compound & system & functional & remark & result \\
\hline
bare Ru(0001) & reaction C5H7O2* + H2 → Hacac + H* at a full inhibitor layer of acetylacetone (enol) (bound by Hacac → C5H7O2* + ½ H2; 2.5 per nm²), 1.57 nm² cell & rev-vdW-DF2//r2SCAN+rVV10 & r2SCAN+rVV10 missed its lab check on layers' densities and losses & transition-state energy (relative to the separated reactants) 0.00 eV; largest barrier from a minimum on the path itself 0.55 eV; reaction energy (from the separated reactants to the adsorbed products) -0.06 eV; reaction energy (from the separated reactants to the separated products) 1.42 eV; reaction energy (from the separated reactants to the separated products, with the surface annealed) 1.10 eV; desorption energy of the gaseous product 1.48 eV \\
amorphous Al₂O₃ with 7.2 OH/nm² & reaction [C6H6N]* + W(CO)6 → [C6H6N]W(CO)5* + CO at a full inhibitor layer of aniline (bound by aniline + OH* → C6H6N* + H2O; 4.5 per nm²), less one molecule per cell,, 1.11 nm² cell & r2SCAN+rVV10 & not checked against measurements; one patch of a glass that a learned potential made; the slab has a lower form & transition-state energy (relative to the separated reactants) 1.35 eV; activation barrier (from the adsorbed state) 1.83 eV; reaction energy (from the separated reactants to the adsorbed products) 0.57 eV; reaction energy (from the separated reactants to the separated products) 0.58 eV \\
amorphous Si₃N₄, surface groups: 4.3 NH₂/nm² + 4.3 NH/nm² & reaction N-H* + MoO2(acac)2 → N-MoO2(acac)* + Hacac (MoO2(acac)2 = bis(acetylacetonato)dioxomolybdenum) at a full inhibitor layer of acetylacetone (enol) (bound by Hacac + NH2* → C5H7O2* + NH3; 3.4 per nm²), less one molecule per cell,, 1.16 nm² cell & HSE06-D3(BJ)//r2SCAN+rVV10 & not checked against measurements; its edge-sharing tetrahedra may be unusually reactive; one patch of a glass that a learned potential made; the slab has a lower form & transition-state energy (relative to the separated reactants) 1.14 eV; shift of the transition-state energy by the inhibitor (inhibited less uninhibited surface, each at its best site) 1.84 eV; reaction energy (from the separated reactants to the adsorbed products) 0.10 eV; reaction energy (from the separated reactants to the separated products) 0.24 eV \\
silicon-rich hydrogenated amorphous silicon nitride (SiN:H) with 13% H (modelled as Si52N56H16) & reaction Si-H + HF → Si-F + H2 of one molecule with one Si-H bond, mean over 3 typical bonds & PBE0-D3(BJ) on r2SCAN+rVV10 geometries & barely checked against measurements; the glass is a bond-switching model; probably about 0.2 eV too low, to judge by coupled cluster on molecules & transition-state energy (relative to the free gas and the empty glass) 1.34 eV; activation barrier (from the molecule's lowest state beside the bond) 1.62 eV \\
clean molybdenum (110) surface & reaction C6H17N2Si* + H2 → SiMe2(NMe2)2 + H* at a full inhibitor layer of bis(dimethylamino)dimethylsilane (bound by SiMe2(NMe2)2 → SiC6H17N2* + ½ H2; 2.0 per nm²), 1.54 nm² cell & optB88-vdW//r2SCAN+rVV10 & r2SCAN+rVV10 missed its lab check on layers' densities and losses; a barrierless path may exist; a higher saddle may lie on the way & transition-state energy (relative to the separated reactants) -0.02 eV; largest barrier from a minimum on the path itself 1.02 eV \\
amorphous Al2SiO5 & reaction Si-O + NH3 → Si-NH2 + H-O of one molecule with one Si-O bond, at one 1.61 Å bond picked as typical, with the attacked Si bonded to 4 O, and the leaving O to 1 Si and 1 Al at an angle of 150° to the bond & rev-vdW-DF2 on r2SCAN+rVV10 geometries & barely checked against measurements; a learned potential made the glass; other bonds change too; probably about 0.2 eV too low, to judge by coupled cluster on molecules; the search is unsure in glasses with a metal; the highest of 2 saddles; the attacked bond doesn't fully break; a higher saddle may lie on the way & transition-state energy (relative to the free gas and the empty glass) 2.53 eV \\
a-SiCN:H with 39 at.% H (modeled as Si₃₆N₂₂C₂₈H₅₄) & reaction Si-C + CH3OH → Si-OCH3 + H-C of one molecule with one Si-C bond, at one 1.96 Å bond picked for a low transition state, with the attacked Si bonded to 1 N and 3 C, and the leaving C to 1 H and 3 Si at angles of 102°, 111° and 121° to the bond & r2SCAN on r2SCAN+rVV10 geometries & barely checked against measurements; the glass is a bond-switching model; probably about 0.2 eV too low, to judge by coupled cluster on molecules & transition-state energy (relative to the free gas and the empty glass) 1.07 eV; activation barrier (from the molecule's lowest state beside the bond) 0.97 eV \\
amorphous HfO2 with 6.7 OH per nm² & reaction MoCl5 → MoCl4* + Cl* at a full inhibitor layer of aniline (bound by aniline + OH* → C6H6N* + H2O; 4.2 per nm²), 1.19 nm² cell & HSE06-D3(BJ)//r2SCAN+rVV10 & not checked against measurements; an unconfirmed saddle; one patch of a glass that a learned potential made & transition-state energy (relative to the separated reactants) 0.54 eV; shift of the transition-state energy by the inhibitor (inhibited less uninhibited surface, each at its best site) 3.43 eV \\
borosilicate glass with an atomic ratio B:Si = 4:15 (modeled as Si₃₀B₈O₇₂) & reaction B-O + NH3 → B-NH2 + H-O of one molecule with one B-O bond, lowest found in a search over such bonds & r2SCAN+rVV10 & barely checked against measurements; the glass is a bond-switching model; probably about 0.2 eV too low, to judge by coupled cluster on molecules & transition-state energy (relative to the free gas and the empty glass) 0.29 eV \\
amorphous SiO₂ with 4.1 OH/nm² & reaction O-H* + HfCp(NMe2)3 → O-Hf(C5H5)(NMe2)2* + HNMe2 (HfCp(NMe2)3 = (cyclopentadienyl)tris(dimethylamido)hafnium) at a full inhibitor layer of butylphosphonic acid (bound by BuPO3H2 + OH* → PC4H10O3* + H2O; 3.4 per nm²), 1.45 nm² cell & optB88-vdW//r2SCAN+rVV10 & not checked against measurements; from a constrained structure, not a true saddle; one patch of a glass that a learned potential made; the slab has a lower form; the true top may be higher & transition-state energy (relative to the separated reactants) 1.30 eV; activation barrier (from the adsorbed state) 2.44 eV; shift of the transition-state energy by the inhibitor (inhibited less uninhibited surface, each at its best site) 3.21 eV \\
hydroxylated monoclinic ZrO2(-111), with 4.5 bridging OH per nm² & reaction O-[C3H9Si]* + Ru(EtCp)2 → O-Ru(EtCp)* + [C3H9Si]EtCp (Ru(EtCp)2 = bis(ethylcyclopentadienyl)ruthenium) at a full inhibitor layer of (dimethylamino)trimethylsilane (bound by SiMe3(NMe2) + H* → SiC3H9* + C2H7N; 3.0 per nm²), 1.33 nm² cell & r2SCAN+rVV10 & not checked against measurements; from a constrained structure, not a true saddle & transition-state energy (relative to the separated reactants) 5.84 eV; activation barrier (from the adsorbed state) 6.43 eV \\
porous OSG (SiCOH) network of composition Si₂₇C₁₈O₄₅H₅₄ with three Si atoms for every two methyl groups & reaction Si-CH3 + H2 → Si-H + CH4 of one molecule with one Si-CH3 bond, at one 1.84 Å bond picked for a low transition state, with the attacked Si bonded to 3 O and 1 C, and the leaving C to 3 H and 1 Si at angles of 110°, 111° and 111° to the bond & r2SCAN+rVV10 & barely checked against measurements; the glass is a bond-switching model; other bonds change too; probably about 0.2 eV too low, to judge by coupled cluster on molecules & transition-state energy (relative to the free gas and the empty glass) 2.90 eV; activation barrier (from the molecule's lowest state beside the bond) 2.95 eV \\